Rb<sub>4</sub>Ag<sub>2</sub>PAs [#38] by MACE-MPA-0 (machine-learned potential) => Debye temperature derived from elastic moduli 151.9 K
Na<sub>3</sub>AgAl<sub>2</sub>B<sub>2</sub>S<sub>8</sub> [#5] by MACE-MPA-0 (machine-learned potential) => Debye temperature derived from elastic moduli 342.7 K
Sc<sub>2</sub>GaAlO<sub>6</sub> [#148] by PBEsol => Debye temperature derived from elastic moduli 661.9 K
MgLaAu2Zn2 [C2/m] by r2SCAN => Debye temperature derived from elastic moduli 164.7 K
Be3ZnTe3S [R3m] by PET-MAD-S 1.6 (machine-learned potential) => Debye temperature derived from elastic moduli 336.0 K
Y<sub>2</sub>CoIn [#63] by PET-OMat-S (machine-learned potential) => Debye temperature derived from elastic moduli 220.9 K
ScIn<sub>3</sub>C<sub>2</sub>S<sub>2</sub> [#166] by PET-OMat-S (machine-learned potential) => Debye temperature derived from elastic moduli 408.7 K
TaNbMoP<sub>3</sub> [#38] by PBEsol => Debye temperature derived from elastic moduli 536.4 K
NiCu<sub>2</sub>Al [#160] by PBEsol => Debye temperature derived from elastic moduli 411.2 K
TiNi<sub>2</sub>CuAl<sub>2</sub> [#38] by PBEsol => Debye temperature derived from elastic moduli 444.5 K
Ca<sub>2</sub>CuAu [#65] by HSE06 => Debye temperature derived from elastic moduli 200.6 K
NaCu<sub>3</sub>ZrTe<sub>2</sub>S<sub>2</sub> [#35] by HSE06 => Debye temperature derived from elastic moduli 201.1 K
GaAlSTe<sub>2</sub> [#9] by r2SCAN => Debye temperature derived from elastic moduli 220.2 K
VZn<sub>2</sub>CdGa<sub>3</sub> [#12] by r2SCAN => Debye temperature derived from elastic moduli 364.3 K
La<sub>2</sub>Rh<sub>2</sub>Zn [#15] by PBEsol => Debye temperature derived from elastic moduli 212.5 K
Nb<sub>2</sub>Co<sub>2</sub>SiGe [#115] by HSE06 => Debye temperature derived from elastic moduli 536.3 K
Ru<sub>3</sub>Ga<sub>2</sub>Al [#65] by PBEsol => Debye temperature derived from elastic moduli 467.8 K
Sr2CaIr [Pnma] by PBEsol => Debye temperature derived from elastic moduli 190.9 K
ordered MgSe<sub>0.5</sub>S<sub>0.5</sub> [#42] by PBEsol => Debye temperature derived from elastic moduli 210.7 K
YHfIr<sub>2</sub> [#123] by PBEsol => Debye temperature derived from elastic moduli 249.8 K
RhCu<sub>5</sub> [#12] by PBEsol => Debye temperature derived from elastic moduli 360.1 K
ZrSnSiGeO<sub>8</sub> [#119] by rigid-ion Morse (force field) => Debye temperature derived from elastic moduli 546.3 K
Ni<sub>3</sub>Fe<sub>2</sub>Cu<sub>3</sub> [#65] by EAM (force field) => Debye temperature derived from elastic moduli 384.4 K
Y<sub>2</sub>Sb<sub>4</sub>O<sub>8</sub>BrCl [#139] by PBEsol => Debye temperature derived from elastic moduli 373.1 K